Computed values

Calculations on an H atom (neighbours Zn at 1.65 Å (which has 3 O), Zn at 2.11 Å (4 O); nearest O at 2.37 and 2.55 Å) with the most spin in its sphere at interstitial H (charge 0; as H on metal; nearest metals Zn at 1.6 Å, Zn at 2.1 Å, Zn at 2.8 Å, Zn at 3.2 Å and In at 3.3 Å) in amorphous indium gallium zinc oxide with an atomic ratio of In:Ga:Zn = 1:1:2 with LAK on r2SCAN geometries (remark: a learned potential made the glass; the structure isn't a minimum in HSE06; this form is never the stable one in HSE06) yield an isotropic ¹H hyperfine coupling of 702 MHz, a principal ¹H hyperfine value (smallest in size) of 700 MHz, a principal ¹H hyperfine value (middle in size) of 703 MHz and a principal ¹H hyperfine value (largest in size) of 704 MHz.

Calculations on the aqueous oxidation of the Si-Ge bond of SiH2(OH)-GeH3 (a cluster model of SiGe) by H2O2 (3 further explicit waters, etchant at 1 mol/L, multistep oxidation) with r2SCAN-D4/SMD//B3LYP-D4 (remark: this method missed its lab check) yield a Gibbs energy of the reactant complex relative to the separated reactants (25 °C) of 18.7 kJ/mol, a Gibbs energy of the first intermediate relative to the separated reactants (adduct, 25 °C) of 65.3 kJ/mol, a Gibbs energy of the second intermediate relative to the separated reactants (adduct, 25 °C) of 36.0 kJ/mol, a Gibbs energy of the third transition state relative to the separated reactants (Ge-O forms, Si-Ge breaks, O-O breaks and H transfer, 25 °C) of 41.8 kJ/mol and a Gibbs energy of the product complex relative to the separated reactants (25 °C) of -439.9 kJ/mol.